DFT results

1. trigonal Al₂GaPSb₂ (space group P3m1, #156): PBEsol C44 29.47 GPa, Poisson's ratio from the Hill-averaged bulk and shear moduli 0.268, empirically predicted hardness HV 5.018 GPa, longitudinal sound velocity vl (polycrystalline) 4.967 km s⁻¹, polycrystalline transverse sound velocity 2.796 km s⁻¹, Debye temperature from elastic wave velocities 312.9 K